Computed values

Task: estimate the r²SCAN+rVV10 result for In₂ZnSe₂S₂ (P1, #1).
Answer: d_NN(Zn–S) 2.34 Å, d_NN(Zn–Se) 2.46 Å and d_NN(In–S) 2.48 Å

Q: What does r2SCAN meta-GGA give for the Sc-Ru-Sn compound Sc₂RuSn₂ (C2/m, #12)?
A: The PDOS(E_F) of scandium 3d orbitals per eV per atom of Sc is 0.54, the PDOS(E_F) of ruthenium 4d orbitals per eV per atom of Ru is 0.55, the PDOS(E_F) of tin 5s orbitals per eV per atom of Sn is 0.019 and the PDOS(E_F) of tin 5p orbitals per eV per atom of Sn is 0.22.

Task: estimate the r2SCAN meta-GGA result for LaLiGeO₄ (Pbcn, #60).
Answer: electron occupation of the 5d subshell per lanthanum atom 1.1, La 5d-band center vs. VBM (occupied states) -2.34 eV, electron occupation of the 4f subshell per lanthanum atom 0.2, La 4f-band center vs. VBM (occupied states) -1.43 eV, electron occupation of the 4s subshell per germanium atom 0.6 and Ge 4s-band center vs. VBM (occupied states) -6.20 eV

Q: What does r2SCAN meta-GGA give for SrRhV2O8 (P-3m1)?
A: The PDOS(E_F) of strontium 4d orbitals per eV per atom of Sr is 0.029, the PDOS(E_F) of rhodium 4d orbitals per eV per atom of Rh is 2.05, the PDOS(E_F) of vanadium 3d orbitals per eV per atom of V is 0.090 and the PDOS(E_F) of oxygen 2p orbitals per eV per atom of O is 0.24.

Task: estimate the r²SCAN+rVV10 result for C₃₆H₂₆Cl₂N₂O₈ (P1̄, #2).
Answer: average Bader charge of C 0.24 e, average Bader charge of H 0.18 e, average Bader charge of O -1.25 e, average Bader charge of N -1.39 e and average Bader charge of Cl -0.26 e

Task: estimate the r²SCAN+U+rVV10 shifted to the HSE06 gap result for N₂H₈TiF₅ (Pnma, #62).
Answer: refractive index n_a at 589 nm 1.52, refractive index for 589 nm light polarised parallel to the b-axis 1.48 and refractive index n in the crystallographic c direction at λ = 589 nm 1.49

Q: What does r²SCAN+rVV10 give for C₂₆H₁₈Cl₂N₂Pd (P1̄, #2)?
A: The average Bader charge of N is -1.24 e, the average Bader charge of H is 0.07 e, the average Bader charge of Pd is 0.74 e, the average Bader charge of C is 0.06 e and the average Bader charge of Cl is -0.57 e.

Task: estimate the r²SCAN+rVV10 result for AgSnSe (silver tin selenide) (P2₁/c, #14).
Answer: volume per atom 24.6 Å³ per atom

Q: What does r²SCAN+rVV10 shifted to the HSE06 gap give for C13H16N2O3 (P-1)?
A: The threshold energy for direct absorption of 1 per micrometer is 4.10 eV, the calculated absorption onset relative to the band gap is 0.05 eV, the threshold energy for direct absorption of 10 per micrometer is 4.24 eV, the direct contribution to the absorption coefficient at 589 nm is 0.00 per μm and the photovoltaic efficiency limit of a 0.5 μm film from direct optical transitions is 0.0 %.

Q: What does r²SCAN+U give for MgCuGe₂O₆ (C2/c, #15)?
A: The ΔH_f is -1.94 eV/atom.

Task: estimate the r²SCAN+U+rVV10 result for InSnVBr₆ (indium tin vanadium bromide) (P312, #149).
Answer: m_h* (ab plane) 1.3 m_e and c-axis hole effective mass 0.74 m_e

Task: estimate the r2SCAN meta-GGA result for Sn₂Sc₆CO (Fm3̄m, #225).
Answer: imaginary part of the interband dielectric function at 0.5 eV 7.8, imaginary part of the interband dielectric function at 0.75 eV 16, imaginary part of the interband dielectric function at 1 eV 27, imaginary part of the interband dielectric function at 1.25 eV 19, imaginary part of the interband dielectric function at 1.5 eV 15 and imaginary part of the interband dielectric function at 2 eV 7.1

Q: What does r2SCAN meta-GGA give for Nb₂Pd₈Ge (niobium palladium germanide) (Immm, #71)?
A: The bare Drude plasma energy is 3.24 eV, the minimum unscreened plasma energy over polarizations is 1.63 eV, the lowest-energy plasmon is 9.67 eV, the solar energy absorption of an opaque layer is 42 %, the T_vis of a 10 nm film is 13 % and the spectral width of the hyperbolic regime is 0.00 eV.

Task: estimate the r2SCAN meta-GGA result for W2Ir9Pd (P4/mmm).
Answer: ε_1 at 633 nm -0.44 and imaginary part of the dielectric function at 633 nm 49

Task: estimate the r²SCAN+rVV10 result for Sr₅Ge₂Te₂ (Cmce, #64).
Answer: elastic shear modulus 25.9 GPa, elastic modulus 63.5 GPa, Poisson's ratio ν 0.22, D_calc 4.74 g/cm3, bulk modulus −V(∂P/∂V) 38.4 GPa and A_U 0.16

Task: estimate the r²SCAN+rVV10 result for Cs₂CeNi₃S₆ (cesium cerium nickel sulfide) (Fmmm, #69).
Answer: d_NN(Ni–S) 2.20 Å, d_NN(Ce–S) 2.74 Å and d_NN(Cs–S) 3.41 Å

Q: What does r2SCAN meta-GGA give for La5PdIn2 (Pbam)?
A: The electron occupation of the 5s subshell per indium atom is 1.2, the occupied In 5s band center relative to the Fermi level is -5.23 eV, the electron occupation of the 5p subshell per indium atom is 2.2 and the occupied In 5p band center relative to the Fermi level is -1.14 eV.

Q: What does r²SCAN+U+rVV10 give for Tl2MnCl4 (P21/m)?
A: The electron effective mass m_e* along the b direction is 0.54 m_e, the electron effective mass along an axis tilted 17 degrees from [101̄] is 0.61 m_e and the electron effective mass along an axis tilted 2 degrees from [101] is 0.80 m_e.

Q: What does r²SCAN shifted to the HSE06 gap give for K2NbO2F3 (Pnma)?
A: The long-wavelength limit of the optical refractive index n_∞ is 1.66, the high-frequency dielectric constant is 2.74, the n(589 nm) is 1.68, the static electronic birefringence is 0.102, the optical birefringence at 589 nm is 0.112 and the ν_d is 35.

Q: What does r²SCAN+rVV10 give for Ca₂CuZn₂Sb₃ (calcium copper zinc antimonide) (P6₃/mmc, #194)?
A: The imaginary part of the interband dielectric function at 0.5 eV is 0.33, the imaginary part of the interband dielectric function at 0.75 eV is 0.25, the imaginary part of the interband dielectric function at 1 eV is 0.25, the imaginary part of the interband dielectric function at 1.25 eV is 0.29, the imaginary part of the interband dielectric function at 1.5 eV is 1.6 and the imaginary part of the interband dielectric function at 2 eV is 8.3.

Task: estimate the r²SCAN+rVV10 result for C₂₆H₄₀P₂ (P1̄, #2).
Answer: average Bader volume of C 10.2 Å3, average Bader volume of H 6.9 Å3 and average Bader volume of P 19.0 Å3

Task: estimate the r2SCAN meta-GGA result for In₃Ga₄Ge₂ (indium gallium germanide) (P6̄2m, #189).
Answer: single-crystal elastic constant C11 68.3 GPa, single-crystal elastic constant C12 48.1 GPa, single-crystal elastic constant C13 47.3 GPa, single-crystal elastic constant C33 67.6 GPa and single-crystal elastic constant C44 11.6 GPa

Q: What does r²SCAN+U shifted to the HSE06 gap give for Na4NiRuO6 (C2)?
A: The index of refraction at 589 nm for light polarized 7° from the c-axis is 2.36, the refractive index for 589 nm light polarised parallel to the b-axis is 3.15 and the principal refractive index at 589 nm (axis close to the bc-plane normal) is 4.15.

Q: What does r2SCAN meta-GGA give for Cs₈ZrMo₆O₂₄ (cesium zirconium molybdenum oxide) (C2/m, #12)?
A: The average Bader volume of Cs is 34.6 Å3, the average Bader volume of Zr is 10.3 Å3, the average Bader volume of Mo is 11.4 Å3 and the average Bader volume of O is 18.6 Å3.

Q: What does r²SCAN+rVV10 give for ordered RbI₀.₈Cl₀.₂ (Immm, #71)?
A: The ΔH_f is -1.81 eV/atom.

Task: estimate the r2SCAN meta-GGA result for gadolinium-155 Mössbauer spectra of GdRuO₄ (gadolinium ruthenium oxide) (P1̄, #2).
Answer: average isomer shift relative to the SmPd₃ source 0.53 mm/s

Q: What does r²SCAN+rVV10 give for Sr₇Bi₃N₂ (strontium bismuth nitride) (Cmmm, #65)?
A: The density of states at the Fermi level with spin-orbit coupling is 0.40 per eV per atom.

Q: What does r²SCAN+rVV10 shifted to the HSE06 gap give for LaAgTe₂ (lanthanum silver telluride) (P2₁/c, #14)?
A: The index of refraction at 589 nm for light polarized 13° from the c-axis is 3.51, the refractive index at 589 nm in a direction 38° from the a axis is 3.61 and the refractive index for 589 nm light polarised parallel to the b-axis is 4.04.

Task: estimate the r2SCAN meta-GGA result for the Hf-Cu compound HfCu (P4/nmm, #129).
Answer: shortest Cu–Cu distance 2.61 Å and d_NN(Hf–Cu) 2.76 Å

Q: What does r2SCAN meta-GGA give for AmFr₂Te₃O₁₂ (R3̄m, #166)?
A: The average Bader volume of Fr is 39.5 Å3, the average Bader volume of Am is 15.7 Å3, the average Bader volume of Te is 8.5 Å3 and the average Bader volume of O is 14.6 Å3.

Q: What does r2SCAN meta-GGA give for ordered YGe₀.₅Si₀.₅ (Amm2, #38)?
A: The PDOS(E_F) of yttrium 4d orbitals per eV per atom of Y is 0.67, the PDOS(E_F) of germanium 4s orbitals per eV per atom of Ge is 0.005, the PDOS(E_F) of germanium 4p orbitals per eV per atom of Ge is 0.16 and the PDOS(E_F) of silicon 3p orbitals per eV per atom of Si is 0.17.

Q: What does r2SCAN meta-GGA give for Zn2GaAl3 (P63/mmc)?
A: The single-crystal elastic constant C11 is 126 GPa, the single-crystal elastic constant C12 is 57.1 GPa, the single-crystal elastic constant C13 is 71.8 GPa, the single-crystal elastic constant C33 is 111 GPa and the single-crystal elastic constant C44 is 43.0 GPa.